unsupported 4-cation-layer Hf0.5Zr0.5O2 (001) slab cleaved from the antipolar Pbca phase, clean slab, Hf and Zr on alternating planes, indexed to a 10.0 × 5.2 × 5.1 Å bulk cell
functional: one-shot HSE06 on r2SCAN+rVV10 orbitals and geometries
remark: not checked against measurements; it may have no barrier to the lower form; only metastable
γ_surf (mean of both faces): 1.73 J m-2
energy above the bulk monoclinic (P21/c) polymorph: 761.7 meV per cation

a free-standing (112) film of 8 cation layers cut from tetragonal (P42/nmc) HfO2, indexed on a 3.6 × 3.6 × 5.2 Å cell, with 2 H2O taken up on each face per 36 Å² cell
functional: r2SCAN+rVV10
remark: this method missed its lab check; it may have no barrier to the lower form; only metastable
γ_surf (mean of both faces, relative to the crystal and free H2O at 0 K): 0.20 J m-2

unsupported 6-cation-layer ZrO2 (001) slab cleaved from the antipolar Pbca phase, clean surfaces, biaxial strain ε = -3%, indices of the 10.1 × 5.3 × 5.1 Å bulk cell
functional: LDA on r2SCAN+rVV10 geometries
remark: not checked against measurements; it may have no barrier to the lower form; only metastable
γ_surf (mean of both faces, relative to the equally strained crystal): 1.95 J m-2
ΔE vs. unstrained bulk m-phase (P21/c): 569.2 meV per cation
absolute difference in E_vac between the top and bottom surfaces: 0.00 eV

a free-standing (100) film of 6 cation layers cut from cubic (fluorite, Fm-3m) CeO2, with 3 HF taken up on each face per 29 Å² cell
functional: HSE06 on r2SCAN+rVV10 geometries
remark: not checked against measurements
γ_surf (mean of both faces, relative to the crystal and free HF at 0 K): -1.10 J m-2
excess energy over bulk cubic fluorite (Fm-3m) and gas-phase HF at 0 K: -337.8 meV per cation
adsorption energy per HF relative to the bare film (negative if favorable): -1.615 eV

self-standing TiO2(111) film of 4 cationic layers derived from the bulk brookite structure, indices for (a, b, c) = (9.2, 5.4, 5.1) Å, 4 H2O(ads) per 74 Å² on each side
functional: PBEsol on r2SCAN+rVV10 geometries
remark: the same calculation in r2SCAN+rVV10 missed its lab check
γ_surf (mean of both faces, relative to the crystal and free H2O at 0 K): -0.10 J m-2
adsorption energy per H2O relative to the bare film (negative if favorable): -1.139 eV